| compound | symmetry | case | method | remark | result |
|---|---|---|---|---|---|
| monoclinic HfO2 | #14 | Al substituting for Hf, charge -1 | r2SCAN | - | Bader charge of O (one atom 3.5 Å from the defect's centre) -1.30 e; Bader charge of Hf (one atom 3.5 Å from the defect's centre) 2.64 e; Bader charge of Hf (one atom 3.6 Å from the defect's centre) 2.66 e; Bader charge of O (one atom 3.7 Å from the defect's centre) -1.36 e; Bader charge of Hf (one atom 3.7 Å from the defect's centre) 2.64 e |
| clean GaN(10-10) surface | - | reaction Zn (adatom) + Ga (top layer) → Zn (top layer) + Ga (adatom) (an adatom's exchange into the top layer), 1.32 nm² cell | rev-vdW-DF2//r2SCAN+rVV10 | not checked against measurements | reaction energy -0.17 eV |